{"formula": "KI", "sg": "Immm", "case": "Se substituting for I, under -2.25% of biaxial strain in the (110) plane, 1 in 16", "xc": "DFT-LDA", "total spin moment ms of the cell [μ_B]": 1, "highest spin magnetic moment among all atomic sites [μ_B]": 0.787}
{"formula": "Ge2SiN4", "sg": "Pm", "case": "neutral N vacancy (site 8 of 8), 28-atom cell", "xc": "DFT (PBEsol)", "remark": "doubtful", "total spin moment ms of the cell [μ_B]": 0.279, "highest spin magnetic moment among all atomic sites [μ_B]": 0.019}
{"formula": "InGa4AlN6", "sg": "Cm", "case": "neutral N interstitial, 36-atom cell", "xc": "PBEsol+D3", "total spin moment ms of the cell [μ_B]": 1, "highest spin magnetic moment among all atomic sites [μ_B]": 0.501}
{"formula": "zinc rhodium oxide spinel", "case": "neutral Rh vacancy (VRh), 56-atom simulation cell", "xc": "RPBE", "total spin moment ms of the cell [μ_B]": 0.998, "highest spin magnetic moment among all atomic sites [μ_B]": 0.103}
{"formula": "WMo2S6", "sg": "Cm, no. 8", "case": "neutral Mo vacancy (VMo) (site 2 of 2), 27-atom simulation cell", "xc": "PBE+D3(BJ)", "remark": "doubtful: the moment doesn't fit the electron count, so bands are partly filled on this k-mesh", "total spin moment ms of the cell [μ_B]": 0.609, "highest spin magnetic moment among all atomic sites [μ_B]": 0.095}
{"formula": "MgZnO2", "sg": "Pm, no. 6", "case": "neutral Mg vacancy (VMg) (site 3 of 3), 24-atom simulation cell", "xc": "r2SCAN meta-GGA", "total spin moment ms of the cell [μ_B]": 2, "highest spin magnetic moment among all atomic sites [μ_B]": 0.454}
{"formula": "monoclinic hafnia", "case": "substitutional Cu impurity at the Hf site (CuHf), 1/8 substitution", "xc": "DFT (PBEsol)", "total spin moment ms of the cell [μ_B]": 1, "highest spin magnetic moment among all atomic sites [μ_B]": 0.384}
{"formula": "InGaAl2O6", "sg": "Cm, no. 8", "case": "substitutional Pb impurity at the In site (PbIn), 1/4 substitution", "xc": "PW91", "total spin moment ms of the cell [μ_B]": 0.926, "highest spin magnetic moment among all atomic sites [μ_B]": 0.258}
{"formula": "AlCu2InO4", "sg": "P-3m1, no. 164", "case": "neutral Cu vacancy (VCu), 32-atom simulation cell", "xc": "DFT (PBE)", "remark": "doubtful", "total spin moment ms of the cell [μ_B]": 1}
{"formula": "ScGa3Al2N6", "sg": "Cm, no. 8", "case": "substitutional C impurity at the N site (CN) (next to 2 Ga and 2 Sc), doped with 5.56% carbon", "xc": "DFT-LDA", "total spin moment ms of the cell [μ_B]": 1, "highest spin magnetic moment among all atomic sites [μ_B]": 0.633}
{"formula": "CsKH2F4", "sg": "I422, no. 97", "case": "neutral Cs vacancy (VCs), +1.6% biaxial strain in the (001) plane, 32-atom supercell", "xc": "DFT (PBEsol)", "total spin moment ms of the cell [μ_B]": 1, "highest spin magnetic moment among all atomic sites [μ_B]": 0.078}
{"formula": "Ga5AlAs6", "sg": "P3m1, no. 156", "case": "neutral Ga vacancy (VGa) (site 2 of 5), 36-atom simulation cell", "xc": "DFT (PBE)", "remark": "doubtful: the moment doesn't fit the electron count, so bands are partly filled on this k-mesh", "total spin moment ms of the cell [μ_B]": 0.801, "highest spin magnetic moment among all atomic sites [μ_B]": 0.113}
{"formula": "InGa3Al2N6", "sg": "Cm, no. 8", "case": "neutral Al vacancy (VAl) (site 1 of 2), 36-atom simulation cell", "xc": "DFT (PBE)", "total spin moment ms of the cell [μ_B]": 3.001, "highest spin magnetic moment among all atomic sites [μ_B]": 0.444}
{"formula": "Cd4MnS5", "sg": "Cm, no. 8", "case": "neutral Cd vacancy (VCd) (site 4 of 4), 30-atom simulation cell", "xc": "DFT (PBEsol)", "remark": "doubtful: the moment doesn't fit the electron count, so bands are partly filled on this k-mesh", "total spin moment ms of the cell [μ_B]": 13.45, "highest spin magnetic moment among all atomic sites [μ_B]": 3.970}
{"formula": "CdHgZnS3", "sg": "P3m1, no. 156", "case": "neutral Hg vacancy (VHg) (site 2 of 2), 36-atom simulation cell", "xc": "BLYP", "remark": "doubtful: the moment doesn't fit the electron count, so bands are partly filled on this k-mesh", "total spin moment ms of the cell [μ_B]": 0.678, "highest spin magnetic moment among all atomic sites [μ_B]": 0.104}
{"formula": "tantala", "sg": "Pbam, no. 55", "case": "substitutional W impurity at the Ta site (WTa), 1/8 substitution", "xc": "DFT (PBEsol)", "remark": "doubtful", "total spin moment ms of the cell [μ_B]": 0.089, "highest spin magnetic moment among all atomic sites [μ_B]": 0.034}
{"formula": "MgZn3S2Se2", "sg": "P3m1, no. 156", "case": "substitutional In impurity at the Zn site (InZn) (next to 4 Se), 1/12 substitution", "xc": "WC", "remark": "doubtful: the moment doesn't fit the electron count, so bands are partly filled on this k-mesh", "total spin moment ms of the cell [μ_B]": 0.661, "highest spin magnetic moment among all atomic sites [μ_B]": 0.197}
{"formula": "RbMgBO3", "sg": "P63/mmc, no. 194", "case": "substitutional Ge impurity at the B site (GeB), 1/6 substitution", "xc": "r2SCAN meta-GGA", "total spin moment ms of the cell [μ_B]": 1, "highest spin magnetic moment among all atomic sites [μ_B]": 0.325}
{"formula": "BC8", "case": "two-dimensional structure, intermediate pair", "xc": "RPBE", "remark": "doubtful", "total spin moment ms of the cell [μ_B]": 0.221, "highest spin magnetic moment among all atomic sites [μ_B]": 0.031}
{"formula": "GaAlP2", "sg": "R3m", "case": "Ge substituting for P (next to 3 Al and 1 Ga), under -2.4% of biaxial strain in the (0001) plane ({111} on the underlying cubic axes), 1 in 16", "xc": "DFT (PBE)", "remark": "doubtful: the moment doesn't fit the electron count, so bands are partly filled on this k-mesh", "total spin moment ms of the cell [μ_B]": 0.556, "highest spin magnetic moment among all atomic sites [μ_B]": 0.069}
{"formula": "NaCrS2", "sg": "R-3m", "case": "Cl substituting for S, under -3% of biaxial strain in the (0001) plane, 1 in 14", "xc": "PBE+U", "total spin moment ms of the cell [μ_B]": 22, "highest spin magnetic moment among all atomic sites [μ_B]": 3.384}
{"formula": "CaIrO3", "sg": "Cmcm", "case": "Ta substituting for Ir, 1 in 6", "xc": "r2SCAN meta-GGA", "remark": "doubtful", "total spin moment ms of the cell [μ_B]": 3.796}
{"formula": "gaspéite (nickel carbonate)", "case": "substitutional Cr impurity at the Ni site (CrNi), 1/8 substitution", "xc": "r2SCAN meta-GGA", "total spin moment ms of the cell [μ_B]": 1.986, "highest spin magnetic moment among all atomic sites [μ_B]": 3.438}
{"formula": "BiSb3Se6", "case": "neutral Se vacancy (site 4 of 6) in a sheet, 20-atom cell", "xc": "DFT (PBEsol)", "remark": "doubtful", "total spin moment ms of the cell [μ_B]": 0.206, "highest spin magnetic moment among all atomic sites [μ_B]": 0.038}
{"formula": "WMoS4", "case": "In substituting for Mo in a sheet, under +1% of biaxial strain in its plane, 25% In", "xc": "rSCAN", "remark": "doubtful", "total spin moment ms of the cell [μ_B]": 1}
{"formula": "pyrochlore yttrium hafnate", "case": "substitutional Bi impurity at the Hf site (BiHf), 1/8 substitution", "xc": "r2SCAN+rVV10", "total spin moment ms of the cell [μ_B]": 1, "highest spin magnetic moment among all atomic sites [μ_B]": 0.164}
{"formula": "manganese selenide", "sg": "R-3m, no. 166", "case": "neutral Mn vacancy (VMn), 28-atom simulation cell", "xc": "revPBE", "remark": "doubtful: the moment doesn't fit the electron count, so bands are partly filled on this k-mesh", "total spin moment ms of the cell [μ_B]": 3.86, "highest spin magnetic moment among all atomic sites [μ_B]": 4.170}
{"formula": "tin nitride", "sg": "I41/amd, no. 141", "case": "substitutional Al impurity at the Sn site (AlSn) (4-fold site), 1/12 substitution", "xc": "DFT (PBE)", "remark": "doubtful", "total spin moment ms of the cell [μ_B]": 0.943}
{"formula": "vacancy-ordered double perovskite Cs2SnCl6", "sg": "Fm-3m", "case": "Al substituting for Sn, 1 in 4", "xc": "r2SCAN meta-GGA", "total spin moment ms of the cell [μ_B]": 1, "highest spin magnetic moment among all atomic sites [μ_B]": 0.117}
{"formula": "CdZn5O6", "sg": "P3m1, no. 156", "case": "substitutional P impurity at the O site (PO) (site 4 of 6), doped with 16.7% phosphorus", "xc": "r2SCAN meta-GGA", "remark": "doubtful", "total spin moment ms of the cell [μ_B]": 0.210, "highest spin magnetic moment among all atomic sites [μ_B]": 0.097}
{"formula": "WMoS2Se2", "sg": "P-6m2, no. 187", "case": "substitutional Sb impurity at the W site (SbW), 1/4 substitution", "xc": "HSE06 hybrid DFT", "remark": "doubtful", "total spin moment ms of the cell [μ_B]": 0.500, "highest spin magnetic moment among all atomic sites [μ_B]": 0.091}
{"formula": "CsAs4F13", "sg": "I-4, no. 82", "case": "neutral F vacancy (VF) (site 4 of 4), 36-atom simulation cell", "xc": "r2SCAN+D3(BJ)", "total spin moment ms of the cell [μ_B]": 1, "highest spin magnetic moment among all atomic sites [μ_B]": 0.137}